Simulation summary

Task: estimate the GGA-PBEsol result for Al1 Ir1 (space group Pm) (on the lattice of AgAl).
Answer: λep 0.405 and electron mean free path (EMFP) at room temperature 5.540 nm

Q: What does r²SCAN give for LaZn2Ge2 (space group C2/m)?
A: The λep is 0.860 and the electron mean free path (EMFP) at room temperature is 3.923 nm.

Task: estimate the r²SCAN result for RuAl (space group P213).
Answer: λep 0.502 and electron mean free path (EMFP) at room temperature 2.746 nm

Q: What does r²SCAN give for Cu1 Pt2 Zn1 (space group Pmmm)?
A: The λep is 0.173 and the electron mean free path (EMFP) at room temperature is 25.41 nm.

Task: estimate the r²SCAN result for face-centered cubic Pt.
Answer: λep 0.680 and electron mean free path (EMFP) at room temperature 5.098 nm
Experiment gives it an electron–phonon coupling constant of 0.6 (empirical, from tunnelling, Tc and specific heat).

Q: What does r²SCAN give for CaYZn2 (space group Fm-3m)?
A: The λep is 0.509 and the electron mean free path (EMFP) at room temperature is 5.258 nm.

Task: estimate the GGA-PBEsol result for Nb1 Ru2 Zr1 (space group Fm-3m) (remark: doubtful: two programs disagree under PBEsol).
Answer: λep 0.787

Q: What does r²SCAN give for P2 W1 (space group C2/m) (+1.8% shear strain between [100] and [010])?
A: The λep is 0.372 and the electron mean free path (EMFP) at room temperature is 5.609 nm.

Q: What does GGA-PBEsol give for cubic Zr2C (space group Fd-3m)?
A: The λep is 0.140 and the electron mean free path (EMFP) at room temperature is 16.33 nm.

Q: What does r²SCAN give for Ag3 Cu2 Pd1 Sn2 (space group Amm2)?
A: The λep is 0.594 and the electron mean free path (EMFP) at room temperature is 6.674 nm.

Task: estimate the r²SCAN result for Ag2 In1 Ta1 (space group F-43m) (remark: doubtful: two programs disagree under PBEsol).
Answer: λep 0.389

Q: What does r²SCAN give for Ge2 Pd3 Pt1 Si2 (space group Amm2)?
A: The λep is 0.252 and the electron mean free path (EMFP) at room temperature is 15.96 nm.

Q: What does r²SCAN give for In1 Pd1 Zr6 (space group Pm-3)?
A: The λep is 0.739 and the electron mean free path (EMFP) at room temperature is 2.019 nm.

Task: estimate the r²SCAN result for Au1 Li2 Zr1 (space group Pmm2).
Answer: λep 0.669 and electron mean free path (EMFP) at room temperature 2.935 nm

Q: What does r²SCAN give for Hf1 N4 Ta1 Ti2 (space group Pmm2)?
A: The λep is 0.576 and the electron mean free path (EMFP) at room temperature is 4.303 nm.

Task: estimate the r²SCAN result for Li3 Te1 (space group Pm-3m) (on the lattice of Ag3Te).
Answer: λep 0.244 and electron mean free path (EMFP) at room temperature 11.76 nm

Task: estimate the r²SCAN result for Pd2 Pt1 Zn1 (space group Pmmm).
Answer: λep 0.467 and electron mean free path (EMFP) at room temperature 6.715 nm

Q: What does r²SCAN give for Ta1 Zn3 (space group Pm-3m)?
A: The λep is 0.199 and the electron mean free path (EMFP) at room temperature is 14.32 nm.

Task: estimate the GGA-PBEsol result for Ag3 In1 (space group Pmm2) (remark: doubtful: the cells may differ in a second way, such as a distortion that only some of them made, so their differences needn't come from the stated change).
Answer: λep 0.271 and electron mean free path (EMFP) at room temperature 20.33 nm

Task: estimate the r²SCAN result for C2 Co1 Y1 (space group Amm2) (remark: doubtful).
Answer: λep 0.261 and electron mean free path (EMFP) at room temperature 5.269 nm

Task: estimate the GGA-PBEsol result for N3 Sc2 Ti1 (space group Immm).
Answer: λep 0.368 and electron mean free path (EMFP) at room temperature 9.069 nm

Task: estimate the GGA-PBEsol result for Co2 Hf1 Si2 (space group I4/mmm) (-3% biaxial strain in the (100) plane).
Answer: λep 0.236 and electron mean free path (EMFP) at room temperature 9.541 nm

Q: What does GGA-PBEsol give for Al1 Au2 Mg1 (space group Fm-3m)?
A: The λep is 0.601 and the electron mean free path (EMFP) at room temperature is 10.91 nm.

Q: What does r²SCAN give for Ir4 Sr1 Y1 (space group F-43m) (on the lattice of CaYIr4) (remark: doubtful)?
A: The λep is 1.909 and the electron mean free path (EMFP) at room temperature is 1.466 nm.